AlCr$_{3}$CoZnSe$_{8}$ (R3m, No. 160) by MACE-MPA-0 (machine-learned potential) (remark: not the ground state; without LO-TO splitting) → highest zone-center phonon frequency 303 cm⁻¹
NiRu$_{2}$W$_{3}$ (P4/mmm, No. 123) by r2SCAN meta-GGA → density of states within about 0.2 eV of the Fermi level 0.879 states/eV per atom
In$_{4}$AgNi$_{3}$ (Im$\bar{3}$m, No. 229) by r2SCAN+rVV10 → volume 16.1 Å³ per atom
Pt$_{2}$HfS$_{2}$Se$_{4}$ (P3m1, No. 156) by r2SCAN meta-GGA → calculated smallest direct gap 1.147 eV
RhCaN (P4$_{2}$/mmc, No. 131) by DFT-LDA → density of states within about 0.2 eV of the Fermi level 0.465 states/eV per atom
ordered Rb$_{0.4}$Na$_{0.6}$Br (C2/m, No. 12), ε_[001] = +1%, uniaxial by PET-OMat-S+D3(BJ) (machine-learned potential) → volume 32.1 Å³ per atom
wolframite-type TaGaO$_{4}$ (P2/c, No. 13), +2% (001) biaxial strain by DFT (PBEsol) → volume 10.9 Å³ per atom
CaF2 (Fm-3m), -1.5% biaxial strain in the (110) plane by HSE03 → calculated band gap 9.13 eV [expt.: unstrained CaF2 (fluorite, Fm-3m): band gap = 12.0 eV]